DFT results

Within r2SCAN+rVV10, the reaction H(surface) + 1/2 Br2(g) → Br(surface) + 1/2 H2(g) on H-terminated Ge(110) (one H per top Ge atom) with 8.8 H per nm² replaced by Br (cell area 1.36 nm²) (remark: this method missed its lab check on metals; a rebuilt layer, which a real surface needn't reach) is found to have an integral reaction energy at this coverage, averaged from zero coverage of -1.15 eV.
The reaction 1/2 Cl2(g) → Cl(surface) on Cl/diamond(100), coverage 11.9 Cl nm⁻², adsorbed on the clean 2×1 reconstruction with symmetric dimers (cell area 1.01 nm²) was studied in r2SCAN+rVV10 (remark: this method missed its lab check on metals; r2SCAN+rVV10's magnetism here may be an artefact), where its integral reaction energy at this coverage, averaged from zero coverage equals -1.48 eV and its ΔEr averaged over the coverage interval starting at 7.9 nm⁻² and ending at this coverage equals -0.08 eV.
The reaction NH3(g) → N(surface) + 3/2 H2(g) on N adsorbed on clean Al(100), coverage 0.8 nm⁻² (cell area 1.27 nm²) was studied in rev-vdW-DF2//r2SCAN+rVV10 (remark: r2SCAN+rVV10 missed its lab check; a rebuilt layer, which a real surface needn't reach), where its integral reaction energy at this coverage, averaged from zero coverage equals -0.39 eV.
Within rev-vdW-DF2//r2SCAN+rVV10, the reaction HF(g) → HF(surface, split or whole) on HF-loaded (3.8 per nm²) GaN(0001) with 75 % F coverage relative to top-layer Ga (cell area 1.05 nm²) (remark: not checked against measurements; a rebuilt layer, which a real surface needn't reach; the polar slab has an unscreened field) is found to have an integral reaction energy at this coverage, averaged from zero coverage of -1.39 eV and a ΔEr averaged over the coverage interval starting at 1.9 nm⁻² and ending at this coverage of -1.38 eV.
Within RPBE//r2SCAN+rVV10, the reaction H2S(g) → S(surface) + H2(g) on clean CoSi₂(111) (Si-Co-Si trilayer at the surface) after uptake of 16.4 S/nm² (cell area 1.10 nm²) (remark: not checked against measurements; a rebuilt layer, which a real surface needn't reach) is found to have an integral reaction energy at this coverage, averaged from zero coverage of -0.45 eV.
Within r2SCAN+rVV10, the reaction 1/2 Cl2(g) → Cl(surface) on Cl adsorbed on clean Rh(111), coverage 5.4 nm⁻² (cell area 0.75 nm²) (remark: this method missed its lab check; r2SCAN+rVV10's magnetism here may be an artefact) is found to have an integral reaction energy at this coverage, averaged from zero coverage of -2.39 eV and a ΔEr averaged over the coverage interval starting at 4.0 nm⁻² and ending at this coverage of -2.26 eV.
The reaction OH(surface) + 1/2 Br2(g) → Br(surface) + 1/2 O2(g) + 1/2 H2(g) on hydroxylated rutile SnO₂(110) with 4.7 terminal and 4.7 bridging OH per nm², after replacement of 2.3 OH per nm² by Br (cell area 1.29 nm²) was studied in HSE06//r2SCAN+rVV10 (remark: not checked against measurements; sensitive to the slab's thickness), where its integral reaction energy at this coverage, averaged from zero coverage equals 1.64 eV.
Within rev-vdW-DF2//r2SCAN+rVV10, the reaction 1/2 O2(g) → O(surface) on Si₀.₅Ge₀.₅(100) p(2×2) buckled-dimer surface with 6.5 O atoms nm⁻² adsorbed on the initially clean surface (cell area 1.23 nm²) (remark: r2SCAN+rVV10 missed its lab check on metals; a rebuilt layer, which a real surface needn't reach; one random arrangement of the alloy) is found to have an integral reaction energy at this coverage, averaged from zero coverage of -4.01 eV and a ΔEr averaged over the coverage interval starting at 3.3 nm⁻² and ending at this coverage of -4.24 eV.
The reaction F(g) → F(surface) on initially bare Si(111), with adatoms and rest atoms (2×2), after adsorbing 11.7 F per nm² (1.53 nm² cell) was studied in RPBE//r2SCAN+rVV10 (remark: r2SCAN+rVV10 missed its lab check on metals; a rebuilt layer, which a real surface needn't reach), where its integral reaction energy at this coverage, averaged from zero coverage equals -5.18 eV.
The reaction H2S(g) → S(surface) + H2(g) on S adsorbed on clean W(110), coverage 3.5 nm⁻² (cell area 0.85 nm²) was studied in RPBE//r2SCAN+rVV10 (remark: r2SCAN+rVV10 missed its lab check), where its integral reaction energy at this coverage, averaged from zero coverage equals -2.68 eV.
Within rev-vdW-DF2//r2SCAN+rVV10, the reaction 1/2 F2(g) → F(surface) on initially clean HfN(100) after adsorption of 7.4 F atoms per nm² (cell area 0.81 nm²) (remark: not checked against measurements; r2SCAN+rVV10's magnetism here may be an artefact) is found to have an integral reaction energy at this coverage, averaged from zero coverage of -4.95 eV and a ΔEr averaged over the coverage interval starting at 4.9 nm⁻² and ending at this coverage of -4.65 eV.
The reaction O(surface) + 1/2 S2(g) → S(surface) + 1/2 O2(g) on initially clean a-Al₂O₃ with substitutional S_O at an areal density of 14.4 nm⁻² (cell area 1.11 nm²) was studied in r2SCAN+rVV10 (remark: not checked against measurements; a rebuilt layer, which a real surface needn't reach; one patch of a glass that a learned potential made; the slab may be too thin), where its integral reaction energy at this coverage, averaged from zero coverage equals 2.48 eV.
The reaction 1/2 Cl2(g) → Cl(surface) on initially clean ZrN(100) after adsorption of 4.8 Cl atoms per nm² (cell area 0.84 nm²) was studied in RPBE//r2SCAN+rVV10 (remark: not checked against measurements), where its integral reaction energy at this coverage, averaged from zero coverage equals -2.66 eV and its ΔEr averaged over the coverage interval starting at 2.4 nm⁻² and ending at this coverage equals -2.48 eV.
Within RPBE//r2SCAN+rVV10, the reaction O(surface) + F2(g) → 2 F(surface) + 1/2 O2(g) on pre-fluorinated wurtzite ZnO(101̄0) (rearranged, F-bearing) that has lost 1.5 O/nm² and gained 2 F in place of each lost atom (cell area 1.34 nm²) (remark: not checked against measurements; a rebuilt layer, which a real surface needn't reach) is found to have an integral reaction energy at this coverage, averaged from zero coverage of -2.91 eV.
Within (RPA+rSE)@PBEsol//r2SCAN+rVV10, the reaction O(surface) + 2 HF(g) → 2 F(surface) + H2O(g) on TiO₂ (anatase) (001) surface, clean before treatment, with O loss of 3.1 atoms/nm² compensated by 2 F per lost O (cell area 1.28 nm²) (remark: not checked against measurements; rSE may overbind here; the starting surface has a lower form) is found to have an integral reaction energy at this coverage, averaged from zero coverage of -2.36 eV.
The reaction N(g) → N(surface) on N adsorbed on clean Ru(101̄0), coverage 13.1 nm⁻² (cell area 0.92 nm²) was studied in rev-vdW-DF2//r2SCAN+rVV10 (remark: r2SCAN+rVV10 missed its lab check; a rebuilt layer, which a real surface needn't reach; r2SCAN+rVV10's magnetism here may be an artefact), where its integral reaction energy at this coverage, averaged from zero coverage equals -5.48 eV.
Within r2SCAN+rVV10, the reaction O(surface) + Cl2(g) → 2 Cl(surface) + 1/2 O2(g) on initially clean, siloxane-terminated α-quartz SiO₂(0001) with 4.9 O/nm² replaced by Cl (2 Cl per O) (cell area 1.44 nm²) (remark: not checked against measurements; a rebuilt layer, which a real surface needn't reach) is found to have an integral reaction energy at this coverage, averaged from zero coverage of 0.27 eV.
Within RPBE//r2SCAN+rVV10, the reaction H(g) → H(surface) on 4H-polytype SiC(0001̄) with a single H on each top C atom, after it has adsorbed 12.2 H per nm² (cell area 0.98 nm²) (remark: r2SCAN+rVV10 missed its lab check on metals; a rebuilt layer, which a real surface needn't reach; on the hexagonally stacked one of this polytype's two terraces) is found to have an integral reaction energy at this coverage, averaged from zero coverage of -2.11 eV.
The reaction HCl(g) → HCl(surface, split or whole) on amorphous Si₂N₂O (1.7 NH₂, 3.4 OH, 3.4 NH per nm²) with 5.1 HCl per nm² adsorbed (cell area 1.18 nm²) was studied in r2SCAN+rVV10 (remark: not checked against measurements; a rebuilt layer, which a real surface needn't reach; its edge-sharing tetrahedra may be unusually reactive; one patch of a glass that a learned potential made; the starting surface has a lower form), where its integral reaction energy at this coverage, averaged from zero coverage equals -1.24 eV and its ΔEr averaged over the coverage interval starting at 3.4 nm⁻² and ending at this coverage equals -0.92 eV.
The reaction HI(g) → I(surface) + 1/2 H2(g) on initially clean InP(110) after adsorption of 12.2 I atoms per nm² (cell area 1.47 nm²) was studied in r2SCAN+rVV10 (remark: this method missed its lab check on metals; a lower structure may exist; a rebuilt layer, which a real surface needn't reach), where its integral reaction energy at this coverage, averaged from zero coverage equals -0.94 eV.
The reaction O(g) → O(surface) on O adsorbed on clean Ir(100), coverage 13.6 nm⁻² (cell area 1.18 nm²) was studied in RPBE//r2SCAN+rVV10 (remark: r2SCAN+rVV10 missed its lab check), where its integral reaction energy at this coverage, averaged from zero coverage equals -4.16 eV.
Within RPBE//r2SCAN+rVV10, the reaction 1/2 Cl2(g) → Cl(surface) on Cl adsorbed on clean Au(100), coverage 5.9 nm⁻² (cell area 1.34 nm²) (remark: r2SCAN+rVV10 missed its lab check) is found to have an integral reaction energy at this coverage, averaged from zero coverage of -0.77 eV and a ΔEr averaged over the coverage interval starting at 3.0 nm⁻² and ending at this coverage of -0.69 eV.
Within r2SCAN+rVV10, the reaction HCl(g) → Cl(surface) + 1/2 H2(g) on Cl adsorbed on clean Pd(100), coverage 6.6 nm⁻² (cell area 1.21 nm²) (remark: this method missed its lab check; its electronic state is in doubt; r2SCAN+rVV10's magnetism here may be an artefact) is found to have an integral reaction energy at this coverage, averaged from zero coverage of -1.15 eV.
Within RPBE//r2SCAN+rVV10, the reaction O(surface) + 1/2 S2(g) → S(surface) + 1/2 O2(g) on initially bare tetragonal SrTiO3(001), TiO2-ended, after replacing 9.9 O per nm² by S (cell area 1.21 nm²) (remark: not checked against measurements; a rebuilt layer, which a real surface needn't reach) is found to have an integral reaction energy at this coverage, averaged from zero coverage of 1.62 eV.